DFT results

Compound & Space group & System & Method & V/N [Å3/atom] \\
\hline
InGaS3 & #161 & -1.5% isotropic strain within the (0001) plane & PBEsol & 19 \\
ordered Ta0.5Nb0.5O2 & #47 & uniaxial strain ∥ [010]: -0.5% & r²SCAN & 12 \\
Hf3Zr2C2N3 & R3m & -1.6% biaxial strain in the (0001) plane & PET-OMAD-S (machine-learned potential) & 12 \\
In3GaP2As2 & #160 & - & PET-OMAD-S (machine-learned potential) & 25 \\